First-principles data

## In₂O₃ in the amorphous phase, O atom (neighbours In at 2.08 Å (which has 5 O), In at 2.20 Å (6 O), In at 2.29 Å (5 O), In at 2.33 Å (6 O)), defect-free cell from quench 1, reconstructed into a lower-energy geometry, 1 eV spectral smearing, energy scale anchored to the experimental peak of ZnO
r2SCAN with half a core hole results
remark: such values missed their lab check; a learned potential made the glass
oxygen K-edge photoabsorption onset (defined by σ reaching 0.25 Mb): 531.62 eV
center of gravity of the O K-edge absorption from 528 to 548 eV: 538.14 eV
energy position of peak 1 of 3 in the O K-edge X-ray absorption near-edge structure: 533.8 eV
energy position of oxygen K-edge XANES peak 2 of 3: 538.1 eV
energy of the 3rd of 3 peaks in the O K-edge XAS spectrum: 545.0 eV

## low-density a-InGaZnO₄ (ρ = 4.75 g/cm³), O atom (neighbours Zn at 1.85 Å (which has 3 O), Ga at 1.86 Å (4 O), In at 2.19 Å (5 O)), pristine, quenched model 1, 1 eV broadening, energies calibrated against the measured ZnO peak
r2SCAN with a full core hole results
remark: such values missed their lab check; a learned potential made the glass
oxygen K-edge photoabsorption onset (defined by σ reaching 0.25 Mb): 531.88 eV
center of gravity of the O K-edge absorption from 528 to 548 eV: 538.67 eV
energy position of peak 1 of 4 in the O K-edge X-ray absorption near-edge structure: 533.4 eV
energy position of oxygen K-edge XANES peak 2 of 4: 535.6 eV
energy of the 3rd of 4 peaks in the O K-edge XAS spectrum: 541.4 eV
energy of the 4th of 4 peaks in the oxygen K-edge X-ray absorption spectrum: 546.1 eV

## amorphous In-Zn oxide (In:Zn = 1:1), O atom (neighbours Zn at 1.94 Å (which has 3 O), Zn at 2.03 Å (4 O), Zn at 2.04 Å (4 O), In at 2.10 Å (5 O); 1.7 Å from the defect) at an O vacancy (charge +2; the missing O was bonded to 1 In and 3 Zn; nearest metals Zn at 2.0 Å, Zn at 2.2 Å, Zn at 2.5 Å, In at 2.6 Å and Zn at 3.4 Å), 1 eV broadening, energy scale calibrated to ZnO's measured peak
r2SCAN with a full core hole results
remark: such values missed their lab check; a learned potential made the glass
oxygen K-edge photoabsorption onset (defined by σ reaching 0.25 Mb): 532.09 eV
center of gravity of the O K-edge absorption from 528 to 548 eV: 538.56 eV
energy position of peak 1 of 2 in the O K-edge X-ray absorption near-edge structure: 533.6 eV
energy position of oxygen K-edge XANES peak 2 of 2: 539.1 eV

## amorphous phase of In-Ga-Zn-O with 10:1:1 cation stoichiometry, O atom (neighbours In at 2.09 Å (which has 5 O), In at 2.13 Å (4 O), Zn at 2.17 Å (4 O), In at 2.39 Å (5 O); 1.39 Å from the defect) at an O vacancy (charge +2; the missing O was bonded to 4 In; nearest metals In at 2.1 Å, In at 2.4 Å, In at 2.6 Å, In at 2.6 Å and Zn at 3.4 Å), broadening = 1 eV, energy calibrated to expt. ZnO peak
r2SCAN with a full core hole results
remark: such values missed their lab check; a learned potential made the glass
oxygen K-edge photoabsorption onset (defined by σ reaching 0.25 Mb): 531.64 eV
center of gravity of the O K-edge absorption from 528 to 548 eV: 537.94 eV
energy position of peak 1 of 3 in the O K-edge X-ray absorption near-edge structure: 533.0 eV
energy position of oxygen K-edge XANES peak 2 of 3: 537.6 eV
energy of the 3rd of 3 peaks in the O K-edge XAS spectrum: 542.6 eV

## amorphous phase of In-Ga-Zn-O with 3:1:2 cation stoichiometry, O atom (neighbours Zn at 1.98 Å (which has 4 O), In at 2.13 Å (6 O), In at 2.19 Å (6 O), In at 2.23 Å (5 O)), pristine, quenched model 2, 1 eV broadening, energies calibrated against the measured ZnO peak
LAK with a full core hole on r2SCAN geometries results
remark: such values missed their lab check; a learned potential made the glass
oxygen K-edge photoabsorption onset (defined by σ reaching 0.25 Mb): 532.13 eV
center of gravity of the O K-edge absorption from 528 to 548 eV: 538.20 eV
energy position of peak 1 of 4 in the O K-edge X-ray absorption near-edge structure: 533.7 eV
energy position of oxygen K-edge XANES peak 2 of 4: 535.3 eV
energy of the 3rd of 4 peaks in the O K-edge XAS spectrum: 536.9 eV
energy of the 4th of 4 peaks in the oxygen K-edge X-ray absorption spectrum: 539.1 eV

## amorphous phase of In-Ga-Zn-O with 2:1:1 cation stoichiometry, O atom (neighbours Ga at 1.80 Å (which has 4 O), Zn at 1.88 Å (4 O), In at 2.17 Å (6 O)), pristine, quenched model 3, 1 eV broadening, energies calibrated against the measured ZnO peak
r2SCAN with half a core hole results
remark: such values missed their lab check; a learned potential made the glass
oxygen K-edge photoabsorption onset (defined by σ reaching 0.25 Mb): 531.80 eV
center of gravity of the O K-edge absorption from 528 to 548 eV: 539.15 eV
energy position of peak 1 of 3 in the O K-edge X-ray absorption near-edge structure: 535.5 eV
energy position of oxygen K-edge XANES peak 2 of 3: 537.3 eV
energy of the 3rd of 3 peaks in the O K-edge XAS spectrum: 542.9 eV

## amorphous phase of In-Ga-Zn-O with 1:1:2 cation stoichiometry, O atom (neighbours Ga at 1.89 Å (which has 4 O), Zn at 1.99 Å (4 O), In at 2.07 Å (5 O), Zn at 2.29 Å (5 O)), pristine, quenched model 1, 1 eV broadening, energies calibrated against the measured ZnO peak
r2SCAN with a full core hole results
remark: such values missed their lab check; a learned potential made the glass
oxygen K-edge photoabsorption onset (defined by σ reaching 0.25 Mb): 531.86 eV
center of gravity of the O K-edge absorption from 528 to 548 eV: 538.54 eV
energy position of peak 1 of 4 in the O K-edge X-ray absorption near-edge structure: 533.7 eV
energy position of oxygen K-edge XANES peak 2 of 4: 535.4 eV
energy of the 3rd of 4 peaks in the O K-edge XAS spectrum: 537.2 eV
energy of the 4th of 4 peaks in the oxygen K-edge X-ray absorption spectrum: 541.6 eV

## amorphous phase of In-Ga-Zn-O with 3:1:1 cation stoichiometry, O atom (neighbours Zn at 1.92 Å (which has 4 O), Zn at 1.97 Å (5 O), Zn at 1.98 Å (5 O), In at 2.13 Å (6 O)), defect-free cell from quench 3, reconstructed into a lower-energy geometry, 1 eV spectral smearing, energy scale anchored to the experimental peak of ZnO
r2SCAN with a full core hole results
remark: such values missed their lab check; a learned potential made the glass
oxygen K-edge photoabsorption onset (defined by σ reaching 0.25 Mb): 532.38 eV
center of gravity of the O K-edge absorption from 528 to 548 eV: 538.61 eV
energy position of peak 1 of 2 in the O K-edge X-ray absorption near-edge structure: 535.3 eV
energy position of oxygen K-edge XANES peak 2 of 2: 539.3 eV

## amorphous In-Ga-Zn oxide (In:Ga:Zn = 4:2:3), O atom (neighbours Ga at 1.84 Å (which has 4 O), Ga at 1.84 Å (4 O), Zn at 1.99 Å (4 O)), defect-free, quenched sample 3, 1 eV broadening, energy scale calibrated to ZnO's measured peak
LAK with a full core hole on r2SCAN geometries results
remark: such values missed their lab check; a learned potential made the glass
oxygen K-edge photoabsorption onset (defined by σ reaching 0.25 Mb): 532.72 eV
center of gravity of the O K-edge absorption from 528 to 548 eV: 538.58 eV
energy position of peak 1 of 2 in the O K-edge X-ray absorption near-edge structure: 536.0 eV
energy position of oxygen K-edge XANES peak 2 of 2: 543.5 eV

## amorphous phase of In-Ga-Zn-O with 1:2:1 cation stoichiometry, O atom (neighbours Ga at 1.84 Å (which has 4 O), Ga at 1.93 Å (5 O), In at 2.10 Å (5 O), Zn at 2.30 Å (5 O)), pristine, quenched model 1, 1 eV broadening, energies calibrated against the measured ZnO peak
r2SCAN with a full core hole results
remark: such values missed their lab check; a learned potential made the glass
oxygen K-edge photoabsorption onset (defined by σ reaching 0.25 Mb): 532.80 eV
center of gravity of the O K-edge absorption from 528 to 548 eV: 538.75 eV
energy position of peak 1 of 2 in the O K-edge X-ray absorption near-edge structure: 534.9 eV
energy position of oxygen K-edge XANES peak 2 of 2: 537.5 eV

## amorphous phase of In-Ga-Zn-O with 1:3:2 cation stoichiometry, O atom (neighbours Ga at 1.85 Å (which has 4 O), Ga at 1.88 Å (4 O), In at 2.12 Å (5 O); 2.57 Å from the defect) at an O vacancy (charge 0; the missing O was bonded to 1 In, 1 Ga and 1 Zn; nearest metals Zn at 1.5 Å, Ga at 1.6 Å, In at 2.5 Å, Ga at 3.1 Å and Ga at 3.1 Å), broadening = 1 eV, energy calibrated to expt. ZnO peak
LAK with a full core hole on r2SCAN geometries results
remark: such values missed their lab check; a learned potential made the glass
oxygen K-edge photoabsorption onset (defined by σ reaching 0.25 Mb): 531.95 eV
center of gravity of the O K-edge absorption from 528 to 548 eV: 538.67 eV
energy position of peak 1 of 4 in the O K-edge X-ray absorption near-edge structure: 533.4 eV
energy position of oxygen K-edge XANES peak 2 of 4: 535.2 eV
energy of the 3rd of 4 peaks in the O K-edge XAS spectrum: 537.7 eV
energy of the 4th of 4 peaks in the oxygen K-edge X-ray absorption spectrum: 547.3 eV

## amorphous indium-gallium oxide (1:1 In:Ga), O atom (neighbours Ga at 1.84 Å (which has 4 O), In at 2.08 Å (6 O), In at 2.23 Å (7 O), In at 2.37 Å (6 O)), pristine, quenched model 4, 1 eV broadening, energies calibrated against the measured ZnO peak
LAK with a full core hole on r2SCAN geometries results
remark: such values missed their lab check; a learned potential made the glass
oxygen K-edge photoabsorption onset (defined by σ reaching 0.25 Mb): 532.09 eV
center of gravity of the O K-edge absorption from 528 to 548 eV: 538.54 eV
energy position of peak 1 of 2 in the O K-edge X-ray absorption near-edge structure: 534.3 eV
energy position of oxygen K-edge XANES peak 2 of 2: 537.5 eV

## amorphous indium-gallium oxide (3:1 In:Ga), O atom (neighbours In at 2.07 Å (which has 6 O), In at 2.23 Å (6 O), In at 2.34 Å (6 O), In at 2.60 Å (6 O)), pristine, quenched model 2, 1 eV broadening, energies calibrated against the measured ZnO peak
LAK with a full core hole on r2SCAN geometries results
remark: such values missed their lab check; a learned potential made the glass
oxygen K-edge photoabsorption onset (defined by σ reaching 0.25 Mb): 530.71 eV
center of gravity of the O K-edge absorption from 528 to 548 eV: 537.83 eV
energy position of peak 1 of 2 in the O K-edge X-ray absorption near-edge structure: 532.2 eV
energy position of oxygen K-edge XANES peak 2 of 2: 538.0 eV

## amorphous In-Ga-Zn oxide (In:Ga:Zn = 5:1:3), O atom (neighbours Ga at 1.87 Å (which has 4 O), Zn at 1.98 Å (4 O), In at 2.14 Å (5 O), Zn at 2.31 Å (4 O)), defect-free, quenched sample 4, 1 eV broadening, energy scale calibrated to ZnO's measured peak
LAK with a full core hole on r2SCAN geometries results
remark: such values missed their lab check; a learned potential made the glass
oxygen K-edge photoabsorption onset (defined by σ reaching 0.25 Mb): 532.14 eV
center of gravity of the O K-edge absorption from 528 to 548 eV: 538.33 eV
energy position of peak 1 of 2 in the O K-edge X-ray absorption near-edge structure: 534.9 eV
energy position of oxygen K-edge XANES peak 2 of 2: 543.4 eV

## amorphous In-Ga-Zn oxide (In:Ga:Zn = 1:1:4), O atom (neighbours Zn at 1.95 Å (which has 4 O), In at 2.11 Å (5 O), In at 2.18 Å (5 O), Zn at 2.21 Å (5 O); 2.82 Å from the defect) at an O vacancy (charge +2; the missing O was bonded to 1 In and 3 Zn; nearest metals Zn at 2.4 Å, Zn at 2.4 Å, Zn at 2.4 Å, In at 2.6 Å and Zn at 3.1 Å), 1 eV broadening, energy scale calibrated to ZnO's measured peak
r2SCAN with half a core hole results
remark: such values missed their lab check; a learned potential made the glass; includes a lasting rearrangement of the glass
oxygen K-edge photoabsorption onset (defined by σ reaching 0.25 Mb): 531.11 eV
center of gravity of the O K-edge absorption from 528 to 548 eV: 538.37 eV
energy position of peak 1 of 4 in the O K-edge X-ray absorption near-edge structure: 533.9 eV
energy position of oxygen K-edge XANES peak 2 of 4: 537.5 eV
energy of the 3rd of 4 peaks in the O K-edge XAS spectrum: 543.8 eV
energy of the 4th of 4 peaks in the oxygen K-edge X-ray absorption spectrum: 547.3 eV

## amorphous In-Ga-Zn oxide (In:Ga:Zn = 4:1:1), O atom (neighbours Ga at 1.86 Å (which has 4 O), In at 2.05 Å (5 O), In at 2.10 Å (5 O)), defect-free, quenched sample 3, 1 eV broadening, energy scale calibrated to ZnO's measured peak
LAK with a full core hole on r2SCAN geometries results
remark: such values missed their lab check; a learned potential made the glass
oxygen K-edge photoabsorption onset (defined by σ reaching 0.25 Mb): 531.86 eV
center of gravity of the O K-edge absorption from 528 to 548 eV: 538.82 eV
energy position of peak 1 of 5 in the O K-edge X-ray absorption near-edge structure: 534.3 eV
energy position of oxygen K-edge XANES peak 2 of 5: 538.0 eV
energy of the 3rd of 5 peaks in the O K-edge XAS spectrum: 540.6 eV
energy of the 4th of 5 peaks in the oxygen K-edge X-ray absorption spectrum: 543.1 eV

## amorphous phase of In-Ga-Zn-O with 5:1:6 cation stoichiometry, O atom (of a hydroxyl; neighbours Zn at 2.02 Å (which has 4 O), In at 2.13 Å (5 O), In at 2.52 Å (6 O); H at 1.014 Å; 1.01 Å from the defect) at interstitial H (charge +1; as a hydroxyl; nearest metals Zn at 2.5 Å, In at 2.5 Å, Ga at 2.6 Å, Zn at 2.7 Å and Zn at 3.0 Å), broadening = 1 eV, energy calibrated to expt. ZnO peak
r2SCAN with half a core hole results
remark: such values missed their lab check; a learned potential made the glass; includes a lasting rearrangement of the glass
oxygen K-edge photoabsorption onset (defined by σ reaching 0.25 Mb): 532.51 eV
center of gravity of the O K-edge absorption from 528 to 548 eV: 540.03 eV
energy position of peak 1 of 3 in the O K-edge X-ray absorption near-edge structure: 533.8 eV
energy position of oxygen K-edge XANES peak 2 of 3: 536.0 eV
energy of the 3rd of 3 peaks in the O K-edge XAS spectrum: 540.4 eV

## amorphous phase of In-Ga-Zn-O with 2:1:2 cation stoichiometry, random O atom, defectless
r2SCAN with a full core hole results
remark: such values missed their lab check; a learned potential made the glass
arithmetic mean of the oxygen K-edge onsets of 32 sites (defined at 0.25 Mb, 1 eV spectral broadening, energy axis calibrated with the measured ZnO peak): 531.96 eV
oxygen K-edge X-ray absorption threshold, lowest of 32 sites, taken where the cross section reaches 0.25 Mb with 1 eV broadening and calibration against the measured peak of ZnO: 530.99 eV
max E_onset of the O K edge (32 sites, σ_abs = 0.25 Mb, broadening 1 eV, aligned to exp. ZnO peak): 533.01 eV
site-to-site variation in the oxygen K-edge onset (1σ, 32 sites): 0.51 eV
site-averaged oxygen K-edge X-ray absorption onset for the 4 atoms bound to 2 gallium and 1 zinc (taken at 0.25 Mb after 1 eV broadening and calibration to the experimental peak of ZnO): 532.58 eV
site-averaged oxygen K-edge X-ray absorption onset for the 3 atoms bound to 1 gallium and 3 zinc (taken at 0.25 Mb after 1 eV broadening and calibration to the experimental peak of ZnO): 532.70 eV